Computed values

Q: What does r2SCAN give for WMoRu3Ag3 (Amm2) (with the lattice vectors of WMoRu3Ir3)?
A: The electron-phonon coupling parameter is 0.359 and the electron mean free path λ (300 K) is 4.917 nm.

Q: What does r2SCAN give for Ta2NbMoP4 (Pmm2)?
A: The electron-phonon coupling parameter is 0.198 and the electron mean free path λ (300 K) is 10.15 nm.

Task: estimate the PBEsol result for Cu7Ge (Fm-3m) (shear strain of +1.5% between the [110] and [001] directions).
Answer: electron-phonon coupling parameter 0.183 and electron mean free path λ (300 K) 20.44 nm

Q: What does r2SCAN give for TiTaNi (Fmmm)?
A: The electron-phonon coupling parameter is 0.645 and the electron mean free path λ (300 K) is 2.135 nm.